Compound, Space group, Case, Functional, E_form [eV]
Mn₂Sc₃In₂Ti₄N₈, P3̄m1, "neutral manganese vacancy (V_Mn), Mn-rich", r2SCAN, 0.8
Bi₃SbTe₆, P2₁/m, "neutral bismuth vacancy (V_Bi), Bi-rich", r²SCAN+rVV10, 1.8